Simulation summary

Calculations on lanthanum ruthenium lead silicide (LaRuPbSi) (P21/m, No. 11) (under uniaxial strain of -1% in the [010] direction) with HSE06 yield a theoretical band gap of 0.00 eV.

With HSE06, we obtain for Co2Cu2Ni intermetallic (P-1, No. 2) (P-1-ordered, unlike-pair fraction 61%) a theoretical band gap of 0.00 eV.